DFT results

c-silicon, substitutional Co (Co_Si), charge 0, spin 1/2, about C3v symmetry, nucleus: Si with 4 Si at 2.34 to 2.36 Å, 3.91 Å from the atom with the most spin, mean of 3 alike | DD-PBE0 on HSE06 geometries (remark: not fully relaxed; may be spin-contaminated) | net spin on the atom (in its Voronoi cell) 0.025 electrons
4H-SiC in P63mc, Co on Si's site, 4H polytype, charge -2, spin 3/2, on the hexagonal site of Si, about C3v symmetry, nucleus: Si with 4 C at 1.82 to 1.91 Å, 3.07 Å from the atom with the most spin, mean of 3 alike | HSE | net spin on the atom (in its Voronoi cell) 0.011 electrons | net s spin on the atom (in its PAW sphere) 0.001 electrons | net p spin on the atom (in its PAW sphere) 0.003 electrons | net d spin on the atom (in its PAW sphere) 0.002 electrons
m-hafnium oxide, S replacing O (S_O), charge -1, spin 1/2, on the O site with 3 Hf at a mean 2.08 Å, about C1 symmetry, nucleus: Hf with 7 O at 2.05 to 2.24 Å, 3.31 Å from the atom with the most spin | PBEsol on HSE06 geometries | net spin on the atom (in its Voronoi cell) 0.043 electrons
alpha-quartz SiO2 in P3221, interstitial Ag, charge 0, spin 1/2, about C2 symmetry, nucleus: Ag with 4 O at 2.36 to 2.58 Å and 1 Si at 2.46 Å, part of the defect and with the most spin | r²SCAN on HSE06 geometries (remark: this charge is never the stable one) | net spin on the atom (in its Voronoi cell) 0.345 electrons